{"formula": "IGZO", "sg": "P2/m", "case": "silicon on the gallium site next to a missing indium atom, cation-ordered phase, lowest-total-energy configuration at each defect charge", "xc": "HSE06", "remark": "the supercell may bias an open shell's anisotropy; not checked against measurements", "lowest principal elastic dipole moment at charge -1 and EF = Ev (positive sign: defect expands the lattice) [eV]": -5.7, "intermediate principal value of the elastic dipole tensor (positive = expansive) for charge state -1, Fermi level at the VBM [eV]": -5.4, "largest eigenvalue of the defect force-dipole tensor at charge -1, with the Fermi level at the valence band edge (positive when the defect expands the lattice) [eV]": 2.0}
{"formula": "monoclinic HfO2", "sg": "P21/c", "case": "N on O's site next to interstitial Cu, in its lowest form at each charge", "xc": "r2SCAN", "remark": "not checked against measurements", "lowest eigenvalue of the elastic dipole tensor in charge state 0 (positive for lattice expansion) [eV]": 6.8, "intermediate eigenvalue of the elastic dipole tensor in charge state 0 (positive for lattice expansion) [eV]": 8.8, "P1 in the 0 charge state (elastic dipole principal values ordered P1 ≥ P2 ≥ P3, positive for dilatation of the crystal) [eV]": 14.6}
{"formula": "c-boron nitride", "case": "interstitial hydrogen, ground-state structure at each charge state q", "xc": "r2SCAN", "remark": "not checked against measurements", "lowest eigenvalue of the elastic dipole tensor in charge state 0 (positive for lattice expansion) [eV]": 4.3, "intermediate eigenvalue of the elastic dipole tensor in charge state 0 (positive for lattice expansion) [eV]": 4.3, "P1 in the 0 charge state (elastic dipole principal values ordered P1 ≥ P2 ≥ P3, positive for dilatation of the crystal) [eV]": 29.5}
{"formula": "wurtzite gallium(III) nitride", "case": "interstitial nitrogen next to interstitial nitrogen, ground-state structure at each charge state q", "xc": "DD-r2SCAN", "remark": "not checked against measurements", "lowest eigenvalue of the elastic dipole tensor in charge state 0 (positive for lattice expansion) [eV]": 16.0, "intermediate eigenvalue of the elastic dipole tensor in charge state 0 (positive for lattice expansion) [eV]": 24.0, "P1 in the 0 charge state (elastic dipole principal values ordered P1 ≥ P2 ≥ P3, positive for dilatation of the crystal) [eV]": 34.3}
{"formula": "4H-silicon carbide", "case": "fluorine on the carbon site next to interstitial fluorine, ground-state structure at each charge state q", "xc": "DD-r2SCAN", "remark": "not checked against measurements", "lowest eigenvalue of the elastic dipole tensor in charge state 0 (positive for lattice expansion) [eV]": 14.6, "intermediate eigenvalue of the elastic dipole tensor in charge state 0 (positive for lattice expansion) [eV]": 15.6, "P1 in the 0 charge state (elastic dipole principal values ordered P1 ≥ P2 ≥ P3, positive for dilatation of the crystal) [eV]": 21.5}
{"formula": "β-silicon nitride", "case": "magnesium on the silicon site next to a missing nitrogen atom, ground-state structure at each charge state q", "xc": "r2SCAN", "remark": "the supercell may bias an open shell's anisotropy; not checked against measurements", "lowest principal elastic dipole moment at charge -2 and EF = Ev (positive sign: defect expands the lattice) [eV]": 5.2, "intermediate principal value of the elastic dipole tensor (positive = expansive) for charge state -2, Fermi level at the VBM [eV]": 13.3, "largest eigenvalue of the defect force-dipole tensor at charge -2, with the Fermi level at the valence band edge (positive when the defect expands the lattice) [eV]": 17.0}
{"formula": "α-Al2O3", "sg": "R-3c", "case": "vacancy of O next to interstitial H, in its lowest form at each charge", "xc": "r2SCAN", "remark": "not checked against measurements", "lowest principal elastic dipole moment at charge -3 and EF = Ev (positive sign: defect expands the lattice) [eV]": 6.0, "intermediate principal value of the elastic dipole tensor (positive = expansive) for charge state -3, Fermi level at the VBM [eV]": 22.0, "largest eigenvalue of the defect force-dipole tensor at charge -3, with the Fermi level at the valence band edge (positive when the defect expands the lattice) [eV]": 49.9}
{"formula": "rutile GeO2", "sg": "P42/mnm", "case": "N on O's site next to a vacancy of O, in the lowest form on its migration path", "xc": "HSE06", "remark": "a rival form or path lies close; not checked against measurements", "lowest principal elastic dipole moment at charge +1 and EF = Ev (positive sign: defect expands the lattice) [eV]": 0.2, "intermediate principal value of the elastic dipole tensor (positive = expansive) for charge state +1, Fermi level at the VBM [eV]": 7.1, "largest eigenvalue of the defect force-dipole tensor at charge +1, with the Fermi level at the valence band edge (positive when the defect expands the lattice) [eV]": 11.0}
{"formula": "bixbyite indium sesquioxide", "case": "bromine on the oxygen site, ground-state structure at each charge state q", "xc": "DD-r2SCAN", "remark": "the supercell may bias an open shell's anisotropy; not checked against measurements", "lowest principal elastic dipole moment at charge +2 and EF = Ev (positive sign: defect expands the lattice) [eV]": 15.5, "intermediate principal value of the elastic dipole tensor (positive = expansive) for charge state +2, Fermi level at the VBM [eV]": 18.2, "largest eigenvalue of the defect force-dipole tensor at charge +2, with the Fermi level at the valence band edge (positive when the defect expands the lattice) [eV]": 27.0}
{"formula": "beta-Ga2O3", "sg": "C2/m", "case": "N on O's site next to interstitial H, in its lowest form at each charge", "xc": "DD-r2SCAN", "remark": "not checked against measurements", "lowest eigenvalue of the elastic dipole tensor in charge state 0 (positive for lattice expansion) [eV]": 2.2, "intermediate eigenvalue of the elastic dipole tensor in charge state 0 (positive for lattice expansion) [eV]": 4.3, "P1 in the 0 charge state (elastic dipole principal values ordered P1 ≥ P2 ≥ P3, positive for dilatation of the crystal) [eV]": 5.5}
{"formula": "m-zirconium oxide", "case": "silicon on the zirconium site next to interstitial oxygen, ground-state structure at each charge state q", "xc": "r2SCAN", "remark": "the supercell may bias an open shell's anisotropy; not checked against measurements", "lowest principal elastic dipole moment at charge +1 and EF = Ev (positive sign: defect expands the lattice) [eV]": -8.7, "intermediate principal value of the elastic dipole tensor (positive = expansive) for charge state +1, Fermi level at the VBM [eV]": -4.1, "largest eigenvalue of the defect force-dipole tensor at charge +1, with the Fermi level at the valence band edge (positive when the defect expands the lattice) [eV]": 9.9}
{"formula": "quartz (silicon dioxide)", "sg": "P3₂21", "case": "boron on the silicon site, ground-state structure at each charge state q", "xc": "HSE06", "remark": "not checked against measurements", "lowest principal elastic dipole moment at charge -1 and EF = Ev (positive sign: defect expands the lattice) [eV]": -4.2, "intermediate principal value of the elastic dipole tensor (positive = expansive) for charge state -1, Fermi level at the VBM [eV]": -4.0, "largest eigenvalue of the defect force-dipole tensor at charge -1, with the Fermi level at the valence band edge (positive when the defect expands the lattice) [eV]": -1.2}
{"formula": "diamond cubic Si", "sg": "Fd-3m", "case": "Ag on Si's site, in its lowest form at each charge", "xc": "r2SCAN", "lowest principal elastic dipole moment at charge -2 and EF = Ev (positive sign: defect expands the lattice) [eV]": -2.0, "intermediate principal value of the elastic dipole tensor (positive = expansive) for charge state -2, Fermi level at the VBM [eV]": 4.6, "largest eigenvalue of the defect force-dipole tensor at charge -2, with the Fermi level at the valence band edge (positive when the defect expands the lattice) [eV]": 4.6}